{"compound": "H/Ru(0001) (1 ML, fcc hollow)", "system": "surface Ru atom (bonded to 2 H and 9 Ru; 0.1 Å below the adsorbate-free surface's top heavy atom) beside reacted NH (turned into NH2 (with H from the slab, on Ru)), adsorbed at a surface density of 0.99 × 10¹⁴ per cm²", "method": "PBEsol ΔSCF on r2SCAN+rVV10 geometries", "remark": "other products may be lower", "Ru 3d5/2 XPS peak position on a Fermi-referenced binding-energy scale calibrated with one measured line [eV]": 279.72, "XPS chemical shift of Ru 3d5/2 from the substrate component [eV]": -0.27}
{"compound": "C at a subsurface interstitial site of the Al/Ni-terminated NiAl(110) surface", "system": "1.4 C atoms/nm², lowest-energy site 2.15–4.3 Å below the surface", "method": "BEEF-vdW on rescaled rev-vdW-DF2 geometries", "remark": "the same calculation in rev-vdW-DF2 missed its lab check on pure metals; a whole plane shifted sideways, so it may depend on the slab's size", "ΔE_abs of C vs. gas-phase CH4 − 2 H2 (negative = exothermic) [eV]": 3.95, "energy relative to adsorbed C [eV]": 1.69}
{"compound": "bare TiN (100) substrate", "system": "N atom (bonded to H and 2 C) of intact adsorbed imidazole, adsorbed at a surface density of 0.86 × 10¹⁴ per cm²", "method": "r2SCAN ΔSCF on r2SCAN+rVV10 geometries", "remark": "not checked against measurements", "initial-state part of the N 1s shift (relative to N bonded to H and 2 C in gaseous imidazole, after adding the adsorbate-free surface's work function) [eV]": 1.18}
{"compound": "wurtzite GaN", "space_group": "P63mc", "system": "Si on Ga's site next to a vacancy of N, net spin 1 μB at charge +3 and 0 μB at charge +2, in a metastable form at charge +2", "method": "hybrid DFT (HSE06)", "remark": "one charge is never the lowest (negative U); the pair isn't bound at some charges; such energies were too low in their lab check", "vertical optical emission energy, conduction band to defect, charge +3 before capture [eV]": 1.78, "vertical valence-band-to-defect transition energy, initial charge +3 [eV]": 1.43}